Computed values

rev-vdW-DF2//r²SCAN+rVV10 predicts that the reaction O-H* + O-Mn(C5H5)* → (O)2Mn* + CpH (later ligand exchange; following O-H* + MnCp2 → O-Mn(C5H5)* + CpH; the grafted Mn is bonded to one O and one OH of the surface) on amorphous SiO2 with 4.1 OH per nm² (1.45 nm² cell) (remark: r2SCAN+rVV10 missed its lab check on barriers; one patch of a glass that a learned potential made) has a ΔE‡ of 0.53 eV, an energy barrier of the reverse surface reaction, from adsorbed products of 0.58 eV and an energetic span δE, max(E$_j$ − E$_i$) with state j after state i, desorption included of 1.12 eV.